First-principles data

hexagonal Sc3Ru3BP2 (10-10) [P-62m] (22.6 Å thick film) was studied in SevenNet-0 (machine-learned potential), where its γ_surf equals 1.63 J m-2.
Within r2SCAN+SOC, wurtzite-derived Mg2SbN3 (100) [Cmc2_1] (10.3 Å thick film) (remark: doubtful: it includes the strain energy of another functional's geometry) is found to have a γ_surf of 1.41 J m-2.
rhombohedral Ru2PtNi (11-20) [R3m] (5.3 Å thick film) was studied in SOGGA (remark: doubtful: it includes the strain energy of another functional's geometry), where its γ_surf equals 2.98 J m-2.
trigonal Cd2Hg2SSe3 (11-20) [P3m1] (8.6 Å thick film) was studied in DFT-PBEsol, where its γ_surf equals 0.23 J m-2.